DFT results

compound	symmetry	method	remark	result
ordered MnSe0.5Te0.5	P-6m2, No. 187	MACE-MPA-0 (machine-learned potential)	-	lowest ω_opt(Γ) (< 0 if imaginary) 100.9 cm-1
bcc Ti	-	DFT (LDA)	doubtful: the cell is unstable against strain in DFT	C11 114.7 GPa; C12 130.3 GPa; C44 38.41 GPa
InSn	Cmme, No. 67	DFT (PBEsol)	-	mean density of states in a window of roughly ±0.2 eV centred on E_F 0.469 states/eV per atom; Fermi velocity averaged over the Fermi surface 10.11 10⁵ m/s
ringwoodite (Mg2SiO4)	-	AM05	-	effective mass of electrons 0.38 m_e